Simulation summary

crystal, symmetry, case, observed, functional, remark, result
rhombohedral Ta-Mo compound Ta₇Mo, R3̄m, +1.2% uniaxial strain along [1-100], -, SCAN+rVV10, -, electronic density of states near the Fermi level (within about 0.2 eV) 1.124 states/eV per atom
NiAs-type PtSn, P63/mmc, "+2.25% biaxial strain in the (11-20) plane, other dimensions held", -, BLYP, -, electronic density of states near the Fermi level (within about 0.2 eV) 0.431 states/eV per atom; Fermi-surface average of v_F 8.499 10⁵ m/s
orthorhombic ordered MgBeS₁.₅Te₀.₅, Pmmm, -, -, DFT-r2SCAN, -, electronic density of states near the Fermi level (within about 0.2 eV) 0.086 states/eV per atom
orthorhombic Hf₂P₃ (hafnium phosphide), Cmcm, -, -, DFT-PBEsol, -, electronic density of states near the Fermi level (within about 0.2 eV) 0.388 states/eV per atom
hexagonal Gd-Ga compound GdGa₂, P6/mmm, -, -, PBEsol+SOC, -, electronic density of states near the Fermi level (within about 0.2 eV) 0.508 states/eV per atom; largest on-site spin moment 6.800 μB; largest single-atom μ_orb (magnitude) 0.038 μB
trigonal AsSbZn, P3m1, -4.5% biaxial strain in the (0001) plane, -, DFT-r2SCAN, -, electronic density of states near the Fermi level (within about 0.2 eV) 0.322 states/eV per atom; Fermi-surface average of v_F 10.59 10⁵ m/s; strain energy per atom 33.01 meV atom⁻¹; average in-plane stress (tensile positive) -5.584 GPa
monoclinic ordered In₀.₇₅Ga₀.₂₅P₀.₅Sb₀.₅, Pm, -, -, LAK, -, electronic density of states near the Fermi level (within about 0.2 eV) 0.052 states/eV per atom
rhombohedral Ca-Co-Cd compound Ca₂Co₃Cd, R3̄m, spins parallel, -, DFT-r2SCAN, -, electronic density of states near the Fermi level (within about 0.2 eV) 0.521 states/eV per atom; near-E_F spin polarization -29.22 %; largest on-site spin moment 1.693 μB
trigonal Cu-Ni-Au-In compound CuNi₃Au₃In₃, P3m1, -, -, vdW-DF-C09, -, electronic density of states near the Fermi level (within about 0.2 eV) 0.484 states/eV per atom
monoclinic NbWMoSe₆ (niobium tungsten molybdenum selenide), Cm, -1% biaxial strain in the (010) plane, -, rVV10, -, electronic density of states near the Fermi level (within about 0.2 eV) 0.445 states/eV per atom; strain energy per atom 1.545 meV atom⁻¹; average in-plane stress (tensile positive) -1.168 GPa
NiAs-type BiPt, P6₃/mmc, -, -, r2SCAN+SOC, -, electronic density of states near the Fermi level (within about 0.2 eV) 0.477 states/eV per atom; Fermi-surface average of v_F 8.035 10⁵ m/s
tetragonal As₂CSc₄, I4/mmm, on the lattice of Sc4CSb2, -, r2SCAN+SOC, -, electronic density of states near the Fermi level (within about 0.2 eV) 0.912 states/eV per atom
tetragonal Sc-Pt-Al-Pb compound Sc₂PtAl₄Pb₂, I4/mmm, on the lattice of Sc2PtAl4Ge2, -, DFT-PBEsol, -, electronic density of states near the Fermi level (within about 0.2 eV) 0.302 states/eV per atom
rhombohedral CN₃Nb₃Ti, R3m, -, -, r2SCAN+rVV10, -, electronic density of states near the Fermi level (within about 0.2 eV) 0.338 states/eV per atom
rhombohedral Sr-Cu-Al compound Sr₂Cu₂Al, R3̄m, +1.2% biaxial strain in the (0001) plane, -, optB88-vdW, -, electronic density of states near the Fermi level (within about 0.2 eV) 0.681 states/eV per atom
Ti2NbGe2, P4/mbm, -, -, DFT-r2SCAN, -, electronic density of states near the Fermi level (within about 0.2 eV) 0.474 states/eV per atom
hexagonal HfTe (hafnium telluride), P6₃/mmc, -, -, DFT (LDA), -, electronic density of states near the Fermi level (within about 0.2 eV) 0.298 states/eV per atom
tetragonal Cr₂B (chromium boride), I4/mcm, -2% biaxial strain in the (001) plane, -, DFT-r2SCAN, -, electronic density of states near the Fermi level (within about 0.2 eV) 0.715 states/eV per atom; strain energy per atom 14.08 meV atom⁻¹; average in-plane stress (tensile positive) -12.52 GPa
WS2, R-3m, -, WS2 (P63/mmc): Young's modulus = 302.4 GPa (monolayer), GFN1-xTB (tight binding), -, electronic density of states near the Fermi level (within about 0.2 eV) 0.378 states/eV per atom; Fermi-surface average of v_F 4.432 10⁵ m/s; Voigt–Reuss–Hill shear modulus 35.38 GPa; VRH Young's modulus 87.71 GPa; single-crystal elastic constant C11 157.0 GPa; single-crystal elastic constant C12 15.42 GPa
cubic In₆Ga₂N (indium gallium nitride), Fm3̄m, on the lattice of Sc6Ga2N, -, vdW-DF-cx, doubtful, electronic density of states near the Fermi level (within about 0.2 eV) 0.281 states/eV per atom
orthorhombic Cu₃FeS₂Se₂, Cmm2, -, -, DFT-r2SCAN, -, electronic density of states near the Fermi level (within about 0.2 eV) 0.386 states/eV per atom; near-E_F spin polarization 86.90 %; largest on-site spin moment 3.031 μB
1T-PtSe₂, P3̄m1, +0.5% uniaxial strain along [11-20], -, r2SCAN+rVV10, -, electronic density of states near the Fermi level (within about 0.2 eV) 0.173 states/eV per atom; Fermi-surface average of v_F 3.521 10⁵ m/s
VPd5Si, P4/mmm, on the lattice of TiPd5Si, -, DFT-r2SCAN, -, electronic density of states near the Fermi level (within about 0.2 eV) 0.318 states/eV per atom; near-E_F spin polarization 54.49 %; Voigt–Reuss–Hill shear modulus 74.49 GPa; VRH Young's modulus 196.0 GPa; single-crystal elastic constant C11 256.2 GPa; single-crystal elastic constant C12 145.0 GPa
tetragonal Pd-Cu-Al compound Pd₂CuAl, P4/mmm, -, -, rMS-RPBEl, -, electronic density of states near the Fermi level (within about 0.2 eV) 0.178 states/eV per atom; Fermi-surface average of v_F 7.085 10⁵ m/s